Computed values

Crystal; Case; Theory; Remark; Migration barrier of the Th_Ir–V_Ir complex in the [-101] direction [eV]; Migration barrier of the Th_Ir–V_Ir complex in the [1-21] direction [eV]
Th interface diffusion at the Ir(111) ∥ α-Al2O3(0001) CSL interface (Al-terminated); matched at 3:1 surface cells, rotated by 30°, Al2O3 strained by -1.1% and -1.1%; RPBE; "the same calculation in r2SCAN missed its lab check; an idealized interface; the cell's two interfaces act on each other across the thin layer"; 2.72; 2.72